DFT results

Within r²SCAN+rVV10, a free-standing (111) slab of monoclinic (P21/c) ZrO2 with 5 cation layers (HCl coverage of 3 per 49 Å² on each side) (remark: not checked against measurements) is found to have an average bond length of surface OH bridging 3 metal atoms of 2.21 angstrom and a mean net Bader charge of OH bridging 3 cations at the surface of -0.68 e.